pristine Mo(110), reaction MoO2Cl2 → MoOCl2* + O* at a full inhibitor layer of acetylacetone (enol) (bound by Hacac → C5H7O2* + ½ H2; 3.3 per nm²), 1.54 nm² surface unit cell, gas-phase pressure of 10 Pa | transition-state theory on r²SCAN+rVV10 (remark: not checked against measurements; from a constrained structure, not a true saddle; the adsorbed precursor is ionized, so this holds only at about one per cell; the inhibitors move aside, over an unknown barrier; the product can fall back, so it assumes a further step that takes 1 s; the top may be a constrained point on the way into the layer; with estimated vibrations) | log10 of net reaction events per site per second at 250 °C, disregarding competing reactions: 2.8 | log10 of net reaction events per site per second at 400 °C, disregarding competing reactions: 1.6 | log10 of net reaction events per site per second at 550 °C, disregarding competing reactions: -1.0
hydroxylated α-cristobalite SiO2(101) (single silanols, 4.9 OH/nm²), C atom (bonded to 3 H and N; one of 2 alike) of intact adsorbed AlH3(NEtMe2), adsorbate coverage of 0.61 per nm² | PBEsol ΔSCF on r²SCAN+rVV10 geometries (remark: its lab check passed, but had no case like this) | binding energy Eb of the carbon 1s level with respect to the vacuum level of the surface without adsorbates (calibrated to one measured line): 291.62 eV
amorphous InGaZnO4 of low density (5.24 g/cm³), In atom (with a share of the trapped electrons; neighbours O at 2.13, 2.14 and 2.29 Å; nearest metal In at 2.92 Å; 2.65 Å from the defect) at interstitial H (charge -1; as a hydroxyl; nearest metals Zn at 2.4 Å, Ga at 2.6 Å, In at 2.6 Å, In at 2.7 Å and Ga at 2.9 Å) | r²SCAN (remark: not checked against measurements; a learned potential made the glass; metals trap two of the electrons, and in HSE06 such forms are almost never as stable as charge +1; without the cell's charged background, about 0.2 eV higher per unit of positive charge; with the core hole its sign may differ) | initial-state chemical shift of the In 1s binding energy from its mean in the defect-free film: 0.32 eV | In 1s binding energy shift in the initial-state approximation, relative to the same atom without the defect: 0.71 eV
one Rh atom on free-standing monolayer 1H-MoS2 with O substituting both S atoms of one column, activated state for permeation through the membrane | r²SCAN+rVV10 | normal distance to the central plane of the 2D layer: 0.44 Å | Bader charge of Rh: 0.16 e | Hirshfeld-partitioned spin magnetization on Rh: 0.12 μ_B | net spin magnetization: 1 μ_B | shortest rhodium–sulfur distance: 2.24 Å | shortest rhodium–molybdenum distance: 2.33 Å
neutral H atom interacting with a neutral I atom in vacuum, pair energy minus the sum of the isolated-atom energies, lowest state found | scalar-relativistic r²SCAN (remark: not checked against measurements) | energy relative to the separated atoms at R = 1.2 Å: -0.040 eV | energy relative to the separated atoms at R = 1.3 Å: -1.809 eV
the reaction Ru(PF3)5(g) + 5/3 O3(g) → Ru(s) + 5 POF3(g) | optB88-vdW//rev-vdW-DF2 (remark: this method missed its lab check, putting depositions too far uphill) | reaction energy without zero-point or thermal corrections: -13.77 eV | thermodynamic driving force as ΔG of reaction at 200 °C, each gas at 1 bar: -15.25 eV | thermodynamic driving force as ΔG of reaction at 300 °C, each gas at 1 bar: -15.55 eV | thermodynamic driving force as ΔG of reaction at 400 °C, each gas at 1 bar: -15.83 eV
(2×1) Si(100) with one fluorine atom chemisorbed on each atom of the surface dimers, etch step (*Si)2(*SiF)SiF + F2(g) → (*Si)(*SiF)SiF2 + *SiF (F2 breaking the Si-Si back bond; biaxially strained by +2%), in-plane cell area of 1.23 nm² | r²SCAN+rVV10 | zero-point energy difference, product minus isolated reactants: 0.08 eV
bare Cu(111) surface, surface Cu atom (bonded to 9 Cu, and to N of the adsorbate; 0.2 Å above the adsorbate-free surface's top heavy atom) beside intact adsorbed MeNH2, adsorbate coverage of 1.14 per nm² | r²SCAN on r²SCAN+rVV10 geometries | ground-state Bader charge of Cu: 0.16 e | Bader charge of Cu with the core hole (hole charge included): 0.66 e